Calculated properties

When MgTi5N6 [C2/m] is calculated with r2SCAN meta-GGA, the Im ε_inter at ħω = 0.5 eV is 31, the Im ε_inter at ħω = 0.75 eV is 51, the Im ε_inter at ħω = 1 eV is 29, the Im ε_inter at ħω = 1.25 eV is 11, the Im ε_inter at ħω = 1.5 eV is 5.2 and the Im ε_inter at ħω = 2 eV is 2.2. We ran r2SCAN meta-GGA on Sr2Al3Si [R-3m] and found that its Im ε_inter at ħω = 0.5 eV is 43, its Im ε_inter at ħω = 0.75 eV is 41, its Im ε_inter at ħω = 1 eV is 41, its Im ε_inter at ħω = 1.25 eV is 34, its Im ε_inter at ħω = 1.5 eV is 33 and its Im ε_inter at ħω = 2 eV is 21.